r2SCAN run on Nb6FeRh [Pm-3] finished: bulk elastic modulus = 193 GPa
r2SCAN+rVV10 run on orthorhombic germanium monosulfide [Pnma, #62], neutral germanium-site vacancy finished: total magnetic moment difference (cell with one vacancy minus perfect cell) = 0.00 μ_B
r2SCAN run on cubic Fe₂CoAl [F-43m, #216] finished: bulk elastic modulus = 167 GPa
r2SCAN run on chalcopyrite AgInS2 [I-42d] finished: enthalpy of formation = -0.6 eV per atom